DFT results

EtI adsorbed on α-cristobalite SiO2(101) with 4.9 single silanols per nm², coverage 0.61 per nm², intact | RPBE-D3//r²SCAN+rVV10 (remark: the same calculation in r2SCAN+rVV10 missed its lab check) | energy of adsorption, negative when adsorption is favorable: -0.47 eV
adsorbed CF$_2$ on clean TiN(100), non-dissociative adsorption, θ = 0.86 nm⁻² | r²SCAN+rVV10 (remark: this method missed its lab check) | energy of adsorption, negative when adsorption is favorable: -2.41 eV
CO on Mo(111) | RPBE//rev-vdW-DF2 (remark: the same calculation in rev-vdW-DF2 missed its lab check) | E$_{ad}$ (negative = bound): -1.42 eV | formation energy (gas-phase references: CH$_4$, H$_2$O, H$_2$): 1.29 eV
AlMeCl2 adsorbed on fluorinated monoclinic HfO2(-111), with 18.3 F per nm², non-dissociative adsorption, θ = 0.76 nm⁻² | RPBE-D3//r²SCAN+rVV10 (remark: not checked against measurements; counts from the monomer, though the vapour can be largely dimers; the surface is metastable, as it has a lower form; a bond of the surface opens) | energy of adsorption, negative when adsorption is favorable: -1.23 eV
N$_2$ at the mono-H-terminated Si(110) surface, one H per topmost Si, non-dissociative adsorption, θ = 0.80 nm⁻² | r²SCAN+rVV10 (remark: not checked against measurements) | energy of adsorption, negative when adsorption is favorable: -0.08 eV
SiH4 adsorbed on bare Cu(111), coverage 1.14 per nm², intact | r²SCAN+rVV10 (remark: this method missed its lab check) | energy of adsorption, negative when adsorption is favorable: -0.60 eV
MoO2Cl2 adsorbed on bare GaN(10-10), coverage 1.01 per nm², intact | ωB97M-V//r²SCAN+rVV10 (remark: not checked against measurements; partly dissociated, with a bond stretched by over 18%; at best metastable, as a reacted form is lower in r2SCAN+rVV10) | energy of adsorption, negative when adsorption is favorable: -3.06 eV
SiHCl$_3$ on clean Ir(111), non-dissociative adsorption, θ = 0.98 nm⁻² | r²SCAN+rVV10 (remark: this method missed its lab check; partly dissociated, with a bond stretched by over 18%; at best metastable, as a reacted form is lower in r2SCAN+rVV10) | energy of adsorption, negative when adsorption is favorable: -1.57 eV
adsorbed atomic F on substrate-free monolayer WSe$_2$, areal density of adsorbates: 0.66 nm⁻² | rev-vdW-DF2//r²SCAN+rVV10 (remark: not checked against measurements) | energy of adsorption, negative when adsorption is favorable: -1.89 eV | adsorption energy E$_{ads}$, with ½ E(F$_2$) as the adsorbate reference: -0.71 eV
NH$_3$(ads) on surface-fluorinated α-phase Al$_2$O$_3$(0001) with 15.3 bridging F per 100 Å², non-dissociative adsorption, θ = 0.73 nm⁻² | RPA+rSE@PBEsol//r²SCAN+rVV10 (remark: not checked against measurements) | energy of adsorption, negative when adsorption is favorable: -0.17 eV
atomic F adsorbed on Rh(111) precovered with 6.0 N per nm², 1.01 nm² cell | optB88-vdW//rev-vdW-DF2 (remark: the same calculation in rev-vdW-DF2 missed its lab check on clean surfaces; the layer has a lower arrangement that the search missed) | E$_{ad}$ (negative = bound): -3.51 eV | E$_{ads}$ − E$_{ads}$(clean surface), positive if weaker: 0.24 eV
SiH$_2$Cl$_2$ on the silicon-terminated IrSi(011) surface, Miller index referred to axes b < a < c | r²SCAN+rVV10//rev-vdW-DF2 (remark: the same calculation in rev-vdW-DF2 missed its lab check; some starts fell apart, so it may be short-lived) | E$_{ad}$ (negative = bound): -0.51 eV | formation energy (gas-phase references: HCl, SiH$_4$, H$_2$): -2.18 eV
Si2H6 adsorbed on Ni/Si-terminated NiSi(111) precovered with 1.9 (Cp) per nm², 1.54 nm² cell | rev-vdW-DF2 (remark: this method missed its lab check on clean surfaces) | E$_{ad}$ (negative = bound): -0.47 eV
adsorbed Al(N(CH$_3$)$_2$)Cl$_2$ on the Al-terminated (110) facet of Al$_3$Ti | r²SCAN+rVV10//rev-vdW-DF2 (remark: the same calculation in rev-vdW-DF2 missed its lab check) | E$_{ad}$ (negative = bound): -2.61 eV | formation energy referenced to solid Al and gas-phase CH$_4$, NH$_3$, HCl and H$_2$: -2.98 eV
SiBr$_2$I$_2$ on Si-terminated C54-TiSi$_2$(111) | rev-vdW-DF2 (remark: this method missed its lab check) | E$_{ad}$ (negative = bound): -0.68 eV | formation energy ΔE$_f$ with respect to gaseous HBr, SiH$_4$, HI and H$_2$: -3.50 eV
SiF$_4$ on clean Pt(111), non-dissociative adsorption, θ = 0.94 nm⁻² | vdW-DF2 (remark: the same calculation in r2SCAN+rVV10 missed its lab check) | energy of adsorption, negative when adsorption is favorable: -0.24 eV
SiCl$_3$OC(CH$_3$)(CHC(CH$_3$)(O)) adsorbate on the Co/Si-terminated (100) surface of CoSi | RPBE//rev-vdW-DF2 (remark: the same calculation in rev-vdW-DF2 missed its lab check; a lower, chelated state may have been missed) | E$_{ad}$ (negative = bound): 0.00 eV | formation energy against CH$_4$(g), H$_2$O(g), SiH$_4$(g), HCl(g) and H$_2$(g): 4.04 eV
CpH adsorbed on Si-terminated CoSi2(111) | r²SCAN+rVV10//rev-vdW-DF2 (remark: the same calculation in rev-vdW-DF2 missed its lab check) | E$_{ad}$ (negative = bound): -1.39 eV | reaction energy of formation from gaseous CH$_4$ and gaseous H$_2$: 5.37 eV
adsorption structure of H$_2$O$_2$ on bare, non-hydroxylated m-ZrO$_2$(-111), non-dissociative adsorption, θ = 0.75 nm⁻² | ωB97M-V//r²SCAN+rVV10 (remark: at best metastable, as a reacted form is lower in r2SCAN+rVV10) | energy of adsorption, negative when adsorption is favorable: -1.41 eV
SiCl$_3$F on Si-terminated tetragonal WSi$_2$(112) | optB88-vdW//rev-vdW-DF2 (remark: the same calculation in rev-vdW-DF2 missed its lab check) | E$_{ad}$ (negative = bound): -0.50 eV | formation energy ΔE$_f$ with respect to gaseous HF, SiH$_4$, HCl and H$_2$: -4.26 eV
AlCl3 adsorbed on hydroxylated MgO(111), with 13.1 bridging OH per nm², non-dissociative adsorption, θ = 1.09 nm⁻² | HSE06-D3//r²SCAN+rVV10 (remark: not checked against measurements; counts from the monomer, though the vapour can be largely dimers) | energy of adsorption, negative when adsorption is favorable: -3.28 eV
Hf(NMe2)4 adsorbed on bare anatase TiO2(101), non-dissociative adsorption, θ = 0.52 nm⁻² | rev-vdW-DF2//r²SCAN+rVV10 (remark: not checked against measurements; partly dissociated, with a bond stretched by over 18%) | energy of adsorption, negative when adsorption is favorable: -2.91 eV
MeNH2 adsorbed on Si0.5Ge0.5(100)-(2×1), with one H on each dimer atom, non-dissociative adsorption, θ = 0.82 nm⁻² | RPA+rSE@PBEsol//r²SCAN+rVV10 (remark: not checked against measurements; one random arrangement of the alloy) | energy of adsorption, negative when adsorption is favorable: -0.34 eV
AlH$_3$(N(CH$_3$)$_3$)* on Al-terminated RuAl(100) | RPBE//rev-vdW-DF2 (remark: the same calculation in rev-vdW-DF2 missed its lab check) | E$_{ad}$ (negative = bound): -1.28 eV | formation energy referenced to solid Al and gas-phase CH$_4$, NH$_3$ and H$_2$: 2.09 eV